First-principles data

Compound & Symmetry & Case & Theory & Result \\
\hline
RhRuZn₂ & Fm3̄m, No. 225 & - & MACE-MPA-0 (machine-learned potential) & ΔHf -0.10 eV/atom \\
AlGaN₃Y & Cm, No. 8 & +3% uniaxial strain along [100], other dimensions held & MACE-MPA-0 (machine-learned potential) & strain energy 8.329 meV per atom; uniaxial stress (+ tensile, − compressive) 6.615 GPa \\
LiBiBr6 & R-3 & - & WC & ΔHf -0.71 eV/atom \\
MgO₄SnZn & Imma, No. 74 & - & DFT-PBEsol & lattice parameter a 6.082 Å; b lattice parameter 6.110 Å; length of lattice vector c 8.610 Å; calculated density 5.655 g/cm³; average nearest-neighbor distance 2.010 Å; min. Zn–1NN distance 2.097 Å \\